Calculated properties

Crystal  Symmetry  System  Method  Remark  Result  experiment
B4PN3  P-43m  -  GGA-PBEsol  -  ΔHf -0.66 eV per atom  -
Fe7NiB4  Amm2, No. 38  -  GGA-PBE  -  average distance between Fe and its 15 nearest neighbours 2.487 Å  -
EuS  Fm-3m, No. 225  (001) facet, 8.6 Å film  GGA-PBE  -  largest local magnetic moment (spin contribution) 6.780 Bohr magnetons  -
FeSb2  -  (001) film, about 8 Å thick, with Co for the outermost Fe  AM05  -  density of electronic states g(E) within roughly 0.2 eV on either side of the Fermi level 1.026 states/eV per atom; spin polarization P close to the Fermi level -35.04 %; largest local magnetic moment (spin contribution) 1.482 Bohr magnetons  -
α-ThSi2-type LaSi2  -  -  PET-OMat-S (machine-learned potential)  -  ΔHf -0.66 eV per atom  formation enthalpy = -44.4 kcal/mol (298 K)
minrecordite CaZnC2O6  -  -  PBE+U  -  highest phonon frequency at q = 0 for the cell used in the calculation 1378 cm-1; energy of mixing ΔE_mix (reference states: CaCO3 and ZnCO3, both in space group R-3c) 1.108 meV/atom  -
InAl3O6  R3, No. 146  -  r²SCAN  -  calculated largest Eg near the Fermi energy 4.222 eV; calculated ε(lowest unoccupied) − ε(highest occupied) 4.222 eV  -
GaAl  R-3m  (10-10) surface, 8.4 Å film  GGA-PBE  doubtful  density of electronic states g(E) within roughly 0.2 eV on either side of the Fermi level 0.377 states/eV per atom  -
M-YTaO4  C2/c  (010) surface, 5.5 Å film  GGA-PBEsol  -  electron affinity (EA) 2.97 eV  -
TaWSe2Te2  P3m1, No. 156  Br-for-Se substitution (next to 3 Ta), under +2% of biaxial strain in the (0001) plane, 1 in 8  r2SCAN+rVV10  doubtful: it includes the strain energy of another functional's geometry  energy of substitution -0.55 eV  -
Mo3Al  Immm  -  EAM (force field)  -  V/N 16.1 Å^3/atom  -
B20 AlPt  P2_13, No. 198  (001) facet, 4.9 Å film  GGA-PBEsol  -  density of electronic states g(E) within roughly 0.2 eV on either side of the Fermi level 0.385 states/eV per atom  -